DFT results

According to r²SCAN+rVV10, a (0001)-oriented surface of hexagonal ThOI2 (P63/mmc) has an ionization energy of 6.07 eV.

According to hybrid DFT (HSE06), monoclinic Ca2ZnSb2O8 (C2/m) has a calculated band gap of 3.92 eV.

According to hybrid DFT (HSE06), monoclinic PtGa2O5 (C2/m) has a calculated band gap of 3.58 eV.

At the DFT (r2SCAN) level, the (100) surface of LuBi3O6 (P21/c) shows a surface energy of 0.45 J/m2.